Simulation summary

TaWMo2 (P4/mmm) / EAM (force field) (remark: without LO-TO splitting) / highest-frequency Γ mode without LO–TO splitting: 237 cm^-1
Sc2HfPd3Ge3 (Amm2) / DFT (PBEsol) (remark: without LO-TO splitting) / highest-frequency Γ mode without LO–TO splitting: 259 cm^-1
TlTaF6 (R-3m) / SevenNet-0 (machine-learned potential) (remark: without LO-TO splitting) / highest-frequency Γ mode without LO–TO splitting: 650 cm^-1
TiNbMnRu (P4mm) / DFT (PBEsol) (remark: without LO-TO splitting) / highest-frequency Γ mode without LO–TO splitting: 346 cm^-1